First-principles data

crystal & system & theory & remark & favoured charge state with the Fermi level at the valence band edge of monoclinic HfO₂ [e] & stable charge state for a Fermi level at the conduction band bottom of monoclinic HfO₂ [e] \\
\hline
O vacancy in the near-interface region of crystalline monoclinic HfO₂(001) on amorphous SiO₂ & depth 3.4 Å into m-HfO₂ measured from interface 1, 3 Hf neighbours & r2SCAN & one site in one model; shallow levels aren't counted; the defect moves or rebonds away from this site & 2 & -2 \\